Computed values

Compound	Symmetry	System	Method	Remark	Principal ⁶¹Ni hyperfine value (smallest in size) [MHz]	Principal ⁶¹Ni hyperfine value (middle in size) [MHz]	Principal ⁶¹Ni hyperfine value (largest in size) [MHz]	Core-polarization part of the isotropic ⁶¹Ni hyperfine coupling [MHz]
diamond cubic Si	Fd-3m	Ni on Si's site, charge -1, spin 1/2, about Cs symmetry, nucleus: Ni with 4 Si at 2.23 to 2.27 Å, part of the defect and with the most spin	HSE06	transition-metal guests' couplings missed their lab check; not the lowest state that a search found; the ground state is unsure; much of the isotropic part may be the PAW potential's error; the orbital term is left out, and may be large	11.6	-33.5	94.3	45.1